Task: estimate the GGA-PBEsol result for a neutral vacancy on the N sublattice (site 1 of 3) in Zr<sub>7</sub>C<sub>2</sub>N<sub>5</sub> (P-1) (28 atoms per supercell, pure elements as reference).
Answer: formation energy E<sub>f</sub> 3.2 eV

Task: estimate the HSE06 result for Pt<sub>2</sub>CuAl (P4/mmm).
Answer: density of states within about 0.4 eV of the Fermi energy 0.177 states/eV per atom

Q: What does SCAN+rVV10 give for the (001) surface plane of InGa<sub>2</sub>AlS<sub>6</sub> (C2/c) (6.2 Å thick layer)?
A: The ionization energy is 6.6 eV.

Q: What does PBEsol+U+SOC give for the (10-10) surface plane of BaCoO<sub>2</sub> (P3<sub>1</sub>21) (6.6 Å thick layer)?
A: The net spin moment is 0.8 μB/atom.

Task: estimate the HSE12 result for a two-dimensional (2D) nanosheet of HfS<sub>2</sub> (R-3m) (1 layer thick).
Answer: calculated band gap 2.4 eV
As measured, bulk HfS2 (phase not stated) has a band gap of 1.96 eV (single crystal, 298 K, indirect, E perpendicular to c, optical transmission).

Q: What does GGA-PBEsol give for the (001) surface plane of PtBiSb (P2<sub>1</sub>3) (9.9 Å thick layer)?
A: The surface formation energy is 0.7 J m-2.

Task: estimate the GGA-PBEsol result for CaCrMnP2 (I-4m2).
Answer: density of states within about 0.4 eV of the Fermi energy 0.658 states/eV per atom, spin polarization P close to the Fermi level -3.41 % and highest spin magnetic moment among all atomic sites 1.681 Bohr magnetons

Q: What does r²SCAN give for a Ga substitutional on Sn (site 1 of 2) in InSn<sub>3</sub>Te<sub>4</sub> (P4/mmm) (substitution level 1/12)?
A: The lattice parameter along the a axis is 4.450 angstrom, the lattice parameter c is 12.68 angstrom, the mean distance between the dopant and its 6 nearest neighbours is 3.129 angstrom and the volumetric strain based on volume per atom is -1.429 %.